First-principles data

At the HSE06 level, SnGe2S4Te2 (Cm, no. 8) (using the Ti2SnS4Te2 cell parameters) shows a calculated E_gap of 0.0 eV.